Calculated properties

Formula & Space group & Case & Functional & Remark & Result \\
\hline
3C-SiC & F-43m & Li on Si's site & r²SCAN & the spin is unsure & unpaired electrons (charge 0) 3; unpaired electrons (charge -1) 2; unpaired electrons (charge -2) 1; local moment on the Li atom (charge 0, in its PAW sphere) 0.11 μB; local moment on the Li atom (charge -1, in its PAW sphere) 0.06 μB; local moment on the Li atom (charge -2, in its PAW sphere) 0.02 μB \\
polar orthorhombic HfO2 & Pca2_1 & Cr_i defect & r²SCAN & a lower state may be missing & unpaired electrons (charge +5) 1; unpaired electrons (charge +4) 2; unpaired electrons (charge +3) 3; unpaired electrons (charge +2) 2; unpaired electrons (charge +1) 1; unpaired electrons (charge 0) 0.0 \\